crystal  space group  theory  electron mean free path λ at 300 K (r2SCAN) [nm]
Bi2AgAc  P4/nmm  phonons alone in r²SCAN, at 300 K  7.9